First-principles data

[r2SCAN+rVV10] monoclinic In₄HgTe₃ (P2/c): elastic modulus c46 = 8.5 GPa
[r²SCAN] NdPt2Ge2 (P4/nmm): Im ε_inter at ħω = 3 eV = 11, Im ε_inter at ħω = 5 eV = 8.2
[r2SCAN shifted to the HSE06 gap] monoclinic EuRb₃F₇ (Cm): calculated absorption edge offset above Eg = 0.03 eV, optical absorption edge at 10 μm⁻¹ (direct transitions only) = 1.51 eV, linear absorption coefficient (direct transitions, 589 nm) = 4.7 per μm, ideal solar cell efficiency for a 0.5 μm thick absorber with direct absorption only = 29.3 %
[r2SCAN+U+rVV10] monoclinic V₅MnCl₁₂ (C2/m): electron effective mass m* (in-plane) = 3.6 m_e, electron effective mass mn* (density of states) = 8.4 m_e, effective DOS Nc (T = 300 K) = 6.2e+20 cm^-3, gap to the next-higher conduction band in the same spin channel = 0.00 eV, effective mass (holes) = 5.1 m_e, hole eff. mass (in-plane) = 3.5 m_e